According to DFT-LDA, Mo4HfSiN2 (No. 187) has a volume of 13.2 Å³/atom.